Calculated properties

We ran rev-vdW-DF2 on Se (C2/c) and found that its hole mass (harmonic mean over directions) is 0.525 m_e. Measurements on Se (trigonal, P3121) find a hole mass of 1.4 m_e (density-of-states). We ran SevenNet-l3i5 (machine-learned potential) on Co$_{3}$Pd (Pmmn) and found that its energy of formation is 0.06 eV per atom.